First-principles data

Q: What does DFT (LDA) give for ZrIrCuZn (space group #119)?
A: The formation enthalpy is -0.4 eV per atom.

Q: What does DFT-r2SCAN give for LaBiRuAlO6 (space group #146) (at a pressure of 6 GPa)?
A: The net magnetization is 0.1 μB/atom.

Q: What does DFT-r2SCAN give for tetragonal BaO2 (space group I4/mmm) (+1.5% uniaxial strain along [001])?
A: The computed band gap is 2.7 eV.

Q: What does PET-OMAD-S (machine-learned potential) give for BeCdSi2As4 (space group #82)?
A: The lowest ω_opt(Γ) (< 0 if imaginary) is 71.10 cm-1.

Q: What does DFT (LDA) give for Pb2GeSi (space group #156)?
A: The mean atomic volume is 28 Å³/atom.

Task: estimate the DFT (LDA) result for TaRh2Al (space group P4/mmm).
Answer: formation enthalpy -0.8 eV per atom

Q: What does DFT-HSE06 give for LiHg2TlSe2S2 (space group C2) (remark: doubtful: it includes the strain energy of another functional's geometry)?
A: The excess enthalpy over a mechanical mixture of I-42m LiHg2TlS4 and I-42m LiHg2TlSe4 is 2.597 meV per atom.

Q: What does TPSS give for In4Te3N (space group #221)?
A: The average DOS within approximately ±0.4 eV of the Fermi level is 0.415 states/eV per atom.

Q: What does DFT-r2SCAN give for Ti2RhAl3 (space group #156) (remark: doubtful)?
A: The ρ0 × λ (∥ c) is 135.1 10⁻¹⁶ Ω m².

Q: What does DFT-PBEsol give for BaYbB2O6 (space group #148)?
A: The formation enthalpy is -2.6 eV per atom.

Q: What does PET-OMat-S (machine-learned potential) give for BaTiV2O8 (space group P-3m1) (remark: without LO-TO splitting)?
A: The highest phonon wavenumber at q = 0 (without LO–TO splitting) is 943 cm-1.

Q: What does MACE-MPA-0 (machine-learned potential) give for TaSi2C3 (space group P3m1) (+2% uniaxial strain along [0001], other dimensions held) (remark: without LO-TO splitting)?
A: The highest phonon wavenumber at q = 0 (without LO–TO splitting) is 701 cm-1.